Computed values

When Mo2W2Se7S in #8 is calculated with PET-MAD-S 1.6+D3(BJ) (machine-learned potential) (remark: without LO-TO splitting), the highest-frequency Γ mode without LO–TO splitting is 398 cm^-1.

We ran RS-DDH on B1 MgSe (uniaxial ε_[111] = -3%, ε_⊥ = 0) and found that its computed minimum direct band gap is 3.612 eV. In the lab, unstrained MgSe (zinc blende, F-43m) shows a band gap of 4.05 eV (300 K).

When Ti2NbCu6 in P6/mmm is calculated with DFT (PBEsol), the computed band-gap energy is 0.00 eV.

When ordered Sc0.5In0.5N in #160 is calculated with DFT (PBEsol), the heat of formation is -0.88 eV per atom.

We ran r2SCAN+rVV10 on PdGeS4 in #12 and found that its average volume per atom is 19.2 Å³ per atom.

When In3Al2As2P3 in Imm2 is calculated with r2SCAN+D3(BJ), the average volume per atom is 24.2 Å³ per atom.

We ran r2SCAN meta-GGA on KSc2FeO6 in #148 (lattice fixed to that of KLa2FeO6) (remark: without LO-TO splitting) and found that its highest-frequency Γ mode without LO–TO splitting is 642 cm^-1.

When LiHg2TlSe3S in #8 is calculated with HSE06 hybrid DFT, the computed band-gap energy is 0.93 eV.

When Tl2MnCl5Br in #107 is calculated with HSE06 hybrid DFT, the magnetization M is 0.33 μB/atom.

When Fr2AgGaF6 in #225 is calculated with PET-MAD-S 1.6 (machine-learned potential), the average volume per atom is 18.2 Å³ per atom.

When HfIr7 in #225 is calculated with rVV10, the density of states N(E) averaged over approximately E_F ± 0.2 eV is 0.800 states/eV per atom.

When LaScGa2 in #123 is calculated with DFT (PBEsol), the computed band-gap energy is 0.00 eV.